cubic perovskite BaPaO3: calculated and measured properties

### Lattice constant a
| source | value | notes |
|---|---|---|
| experiment | 4.45 Å | cubic perovskite |
| DFT (PBEsol) | 4.44 Å | calculated |